Calculated properties

CdCu$_{2}$GeS$_{3}$Te (space group #8), Cl$_{S}$ (site 1 of 2), site fraction 1/12 by HSE06 (remark: doubtful: it includes the strain energy of another functional's geometry) => substitution energy 0.86 eV
SeSr$_{6}$Te$_{5}$ (space group #12) by r²SCAN (remark: doubtful) => mean electron effective mass 0.36 m_e
Mn (space group #63), (010) slab, film thickness 13.7 Å by optB86b-vdW => work function 4.85 eV; vs experiment: Mn (I-43m): work function 3.76 eV (photoelectric)
CuIn$_{2}$Pd$_{3}$ (space group #123) by r2SCAN+SOC (remark: doubtful: it includes the strain energy of another functional's geometry) => formation energy -0.44 eV/atom